First-principles data

compound	space group	theory	remark	result	observed
HfMoO4	P2/c, no. 13	r2SCAN meta-GGA	without LO-TO splitting	maximum zone-center phonon frequency (no LO-TO splitting) 783 cm-1	-
(105) Ba2MnCd2As2O2 surface	I4/mmm, no. 139	r2SCAN meta-GGA	-	E_vac − E_VBM 3.40 eV	-
Na2SnS3	Cmc21, no. 36	strained cells' levels (r2SCAN, without spin-orbit coupling)	-	electron deformation potential 1.1 eV	-
defect chalcopyrite zinc gallium telluride	-	HSE06 hybrid DFT	-	calculated direct band gap 1.94 eV	band gap = 1.35 eV (defect chalcopyrite, 298 K)
Cs4TeO5	I4	r2SCAN meta-GGA	-	volume per atom 23.9 Å³ per atom	-
Sr3Ga3TaSi2O14	P321	G0W0 from r2SCAN, with spin-orbit coupling where it matters, at 300 K	-	p-type DOS effective mass m_d* at the G₀W₀ level 7.60 m_e	-
Ti2Ta2C3	R-3m, no. 166	r2SCAN meta-GGA	-	volume per atom 11.8 Å³ per atom	-
Ba3Sn2	P4/mbm, no. 127	r2SCAN meta-GGA	-	calculated energy band gap 0.00 eV	-